Q: What does r2SCAN+rVV10 give for a neutral O atom on P's site in GaP(001)-2×2:H (one H per dimer, 1.18 nm² cell) (remark: this method missed its lab check; includes a rearrangement of the surface; the dopant has lost some of that site's bonds)?
A: The segregation energy from the ninth atomic layer to the top atomic layer (a covered site) (negative if favourable) is -1.30 eV, the segregation energy from the ninth atomic layer to the top atomic layer (a threefold site next to one anion) (negative if favourable) is -0.87 eV and the segregation energy from the ninth to the fifth atomic layer (negative if favorable) is -0.28 eV.